compound & method & remark & ΔE$_{rxn}$ (species adsorbed separately) [eV] \\
\hline
bond scission of adsorbed CH$_2$NC(CH$_3$)NC that gives CHNC(CH$_3$)NC* and H* on ruthenium (10$\bar{1}$5) & rev-vdW-DF2 & not checked against measurements & -0.20 \\
the reaction CH3CH2C(O)CCHC* → CH3CHC(O)CCHC* + H* on Mo(110) & optB88-vdW//rev-vdW-DF2 & not checked against measurements & -0.17 \\